{"formula": "α-Al2O3", "case": "Au in an interstitial position (Au_i), charge 0, spin 1/2, about C1 symmetry, nucleus: O with 3 Al at 1.82 to 1.95 Å and 1 Au at 2.23 Å, 2.23 Å from the atom with the most spin", "xc": "HSE", "remark": "this charge is never the stable one", "¹⁷O Fermi contact term [MHz]": -106, "¹⁷O dipolar hyperfine coupling T (A∥ = a_iso + 2T) [MHz]": -25.0, "¹⁷O quadrupolar coupling constant C_Q [MHz]": 1.75, "quadrupolar asymmetry parameter η_Q": 0.63, "local spin population from Voronoi analysis [electrons]": 0.145, "l = 0 projected spin population in the atom's PAW sphere [electrons]": 0.012}